Boron-site oxygen in tetragonal niobium boride (Nb3B2) in P4/mbm (1-in-12 replacement) was studied in LDA, where its N(E) within ~0.4 eV of E_F equals 0.333 states/eV per atom.
Within PBE, monoclinic titanium tantalum vanadium oxide (TiTa2VO8) in P2/m is found to have a N(E) within ~0.4 eV of E_F of 0.448 states/eV per atom, a degree of spin polarisation around E_F of 62.04 % and a highest spin magnetic moment among all atomic sites of 1.986 Bohr magnetons.
Cd4Mg2S3Se3 in P-3m1 was studied in PBE (remark: doubtful), where its N(E) within ~0.4 eV of E_F equals 0.081 states/eV per atom.
Titanium-site vanadium in tetragonal titanium nickel silicide (TiNiSi2) in P4/mmm (1-in-8 replacement) was studied in PBE, where its N(E) within ~0.4 eV of E_F equals 0.532 states/eV per atom.